r2SCAN meta-GGA gives Fe₅Si (Cmmm) a site moments (Si) of -0.14 μB.

r2SCAN+U gives TlNiB₂O₆ (R-3) a site moments (Ni) of 1.13 μB.

r2SCAN+rVV10 gives NpAgBr₄ (P2/m) a site moments (Np) of 3.74 μB.

r2SCAN meta-GGA gives Co₃Ni₃S₈ (R-3m) a site moments (Ni) of -0.66 μB.

r2SCAN meta-GGA predicts that AlCo₃V₂ (Cmmm) has a site moments (V) of 0.33 μB and a site moments (Al) of -0.04 μB.

r2SCAN+U predicts that BaCrF4 (C2/m) has a site moments (Cr) of 3.03 μB.

r2SCAN meta-GGA predicts that Eu₄LiB₃N₆ (Im-3m) has a site moments (Eu) of 6.72 μB.

r2SCAN meta-GGA gives EuLiP₃O₉ (P-1) a site moments (Eu) of 6.77 μB.

r2SCAN+U+rVV10 gives MnLiRb₂Cl₆ (P-3m1) a site moments (Mn) of 3.95 μB and a site moments (Cl) of -0.04 μB.

r2SCAN+U predicts that PuCeBa₂O₆ (P2₁/c) has a site moments (Ce) of 0.03 μB and a site moments (Pu) of 3.55 μB.

r2SCAN meta-GGA gives LiSr2RhO6 (Fm-3m) a site moments (Rh) of 1.22 μB and a site moments (O) of 0.37 μB.

r2SCAN meta-GGA predicts that Ba7SrCu7CoO24 (R3m) has a site moments (Co) of 2.17 μB.